Computed values

formula  space group  case  measured  theory  remark  heat of formation [eV per atom]
BaTa2Se2S4  Cm, No. 8  -  -  PET-MAD-S 1.6 (machine-learned potential)  -  -1.3
Ag4SiGeTe6  Cm, No. 8  -  -  r2SCAN meta-GGA  -  -0.1
B7N5P2  R3m, No. 160  -  -  r2SCAN+D4  -  -0.6
Nb2CSTe  P3m1, No. 156  sheet, layer number N = 1  -  r2SCAN+D3(BJ)  -  -0.8
Ga2SeSTe  Cc, No. 9  -  -  SevenNet-0 (machine-learned potential)  -  -0.6
BaAu2AgGa  I-4m2, No. 119  -  -  SCAN+rVV10  doubtful: it includes the strain energy of another functional's geometry  -0.5
HfZrPt12Ag2  I4/mmm, No. 139  -  -  GGA-PBEsol  -  -0.6
Ba2SrAu6  P6/mmm, No. 191  -  -  PET-OMAD-S (machine-learned potential)  -  -0.6
HfZrMoZn  F-43m, No. 216  -  -  r2SCAN+SOC  doubtful: it includes the strain energy of another functional's geometry  -0.1
ZrSnPtSeS5  Cm, No. 8  -  -  MS1  doubtful: it includes the strain energy of another functional's geometry  -0.8
W3Al8  C2/m  -  -  r2SCAN+SOC  -  -0.2
U3ReO12  Im-3m, No. 229  -  -  r2SCAN meta-GGA  -  -2.8
La6PtMg2  P-62m, No. 189  -  -  MS-B86bl  doubtful: it includes the strain energy of another functional's geometry  -0.3
ordered Hf0.5Ti0.5Au  C2/m, No. 12  -  -  MACE-MPA-0 (machine-learned potential)  -  -0.4
chalcopyrite AgGaS2  I-42d  -  formation enthalpy = -302.8 kJ/mol (298 K, EMF)  HSE06 hybrid DFT  -  -0.6
ordered Hf0.75Ti0.25Se2  P1, No. 1  -  -  GGA-PBEsol  -  -1.1